Computed values

Task: estimate the harmonic transition-state theory on r2SCAN+rVV10//rev-vdW-DF2 result for NH$_{2}$N* dissociation to NH$_{2}$* + N* at the (111) surface of rhodium (remark: the same calculation in rev-vdW-DF2 missed its lab check on barriers; the slab's lower magnetic state isn't used).
Answer: log10 of the forward rate constant in s⁻¹ (200 °C) 4.5, log10 of the forward rate constant in s⁻¹ (300 °C) 5.9, log10 of the forward rate constant in s⁻¹ (400 °C) 7.0 and log10 of the backward rate constant in s⁻¹ (300 °C, per site at unit coverages) -4.7